DFT results

La4Pt3Cu [Pmm2] by WC => density of states within about 0.4 eV of the Fermi level 0.802 states/eV per atom
MnPt2Sc [P4/mmm], neutral point defect Mn(Sc), 32 atoms per supercell, pure elements as reference by r2SCAN+rVV10 => formation energy 1.41 eV
In2N3Ti5 [R-3m], point defect Pb(In), 1 out of 8 by r2SCAN meta-GGA => substitution energy 0.80 eV
PtTe, film with its surfaces parallel to the (101) planes, approximately 14 Å thick, with Se on the outermost Te sites by HSE06 hybrid DFT => calculated band gap 0.73 eV